Fe at the Zr position (Fe$_\text{Zr}$) in monoclinic zirconium oxide (space group No. 14) (charge 0, spin 2, about C1 symmetry, nucleus: O with 1 Fe at 2.03 Å and 2 Zr at 2.08 to 2.14 Å, 2.03 Å from the atom with the most spin) was studied in DFT-HSE06 (remark: the ground state is unsure), where its isotropic ¹⁷O hyperfine coupling a equals -19.3 MHz, its axial ¹⁷O hyperfine coupling b (A∥ = a + 2b) equals -4.11 MHz, its quadrupole coupling eQVzz/h of ¹⁷O equals -2.75 MHz, its field-gradient asymmetry η equals 0.27, its net spin on the atom (in its Voronoi cell) equals 0.159 electrons and its net s spin on the atom (in its PAW sphere) equals 0.010 electrons.